Calculated properties

DFT-PBEsol run on orthorhombic Ba₄Sr₆PdAu (space group No. 47) finished: ΔHf = -0.23 eV per atom